Simulation summary

CoPd (space group P-6m2), -2.4% uniaxial strain along [11-20] / PBEsol / density of states within about 0.2 eV of the Fermi level: 1.019 states/eV per atom / mean Fermi velocity: 3.345 10⁵ m/s / spin polarisation near the Fermi level: -72.91 % / largest spin moment on one atom: 1.900 μB / energy relative to the unstrained cell: 6.330 meV/atom / uniaxial stress, positive in tension: -6.723 GPa [expt.: unstrained CoPd (phase not stated): ordered moment 2 μB (for Co, neutron diffraction)]
TiRuCN (space group R3m) / LDA / density of states within about 0.2 eV of the Fermi level: 0.638 states/eV per atom / mean Fermi velocity: 2.542 10⁵ m/s